[GGA-PBEsol] BaAl2Ga2O7 (space group No. 176), pressurized to 4.5 GPa: bulk modulus = 171 GPa
[PET-OMat-S (machine-learned potential)] Pb3Hg2Te5 (space group No. 166) (remark: without LO-TO splitting): highest zone-center phonon = 108 cm-1
[AM05] RuPdSi (space group No. 129): density of states within about 0.2 eV of the Fermi level = 0.979 states/eV per atom
[GGA-PBEsol] GaAl3N3Sb (space group Cm): formation energy = -0.60 eV/atom
[TM] Au5Al3 (space group No. 65): density of states within about 0.2 eV of the Fermi level = 0.224 states/eV per atom
[HSE] LiAuH2S2 (space group No. 6), pressurized to 9 GPa: calculated band gap = 1.76 eV
[PET-OMat-S (machine-learned potential)] Zr3SiP (space group No. 63) (remark: without LO-TO splitting): highest zone-center phonon = 459 cm-1
[SevenNet-l3i5 (machine-learned potential)] Ca2LuRuO6 (space group No. 123): volume = 13.5 Å³/atom
[SOGGA11] Pt5NiP (space group No. 123): formation energy = -0.22 eV/atom
[SCAN+rVV10] Sn3Ge3Se5Te (space group No. 156): volume = 25.7 Å³/atom
[r²SCAN] Y2FeO4 (space group No. 139): magnetic moment = 0.48 μB/atom
[SevenNet-0 (machine-learned potential)] TaIrCo6 (space group No. 123): volume = 11.7 Å³/atom